We ran transition-state theory on rev-vdW-DF2//r²SCAN+rVV10 (no better than guessing on published processes) on the initial uptake of bis(cyclopentadienyl)ruthenium after the inhibitor acetylacetone (enol) (100 Pa; a full layer wherever it stays) on clean TiN(100) vs. a-SiO₂ with 4.1 OH/nm² (precursor at 10 Pa) (remark: this method missed its lab check on sticking probabilities; first steps on ideal surfaces, not a film's selectivity; one patch of a glass that a learned potential made; the slab has a lower form; this approach missed its lab check on selectivity; uptake on TiN(100) may be too low) and found that its log10 of the uptake rate on TiN(100) over that on SiO2 (150 °C) is -46.8, its log10 of the uptake rate on TiN(100) over that on SiO2 (250 °C) is -38.7 and its log10 of the uptake rate on TiN(100) over that on SiO2 (350 °C) is -33.1.